unsaturated bond on a Si atom bonded to three other Si atoms, close to the interface of Al2O3 on Si(001), 0.5 Å into the Si from interface 2, the lower (001) face of Si against Al2O3, total charge 0, reaction: Si• + NH3 → Si-NH2 + H
functional: HISS
remark: one path at one site in one model; the bonds that change differ from those named; not checked against measurements
TS energy referenced to the separated reactants, neutral dangling bond and gas-phase NH3: 0.85 eV